DFT results

## HfCl$_4$ adsorbed on the bare a-Al$_2$O$_3$ surface (a = amorphous), non-dissociative adsorption, θ = 0.90 nm⁻²
rev-vdW-DF2//r²SCAN+rVV10 results
remark: not checked against measurements; one small patch, and a learned potential made the glass; at best metastable, as a reacted form is lower in r2SCAN+rVV10
adsorption energy (negative if bound): -2.72 eV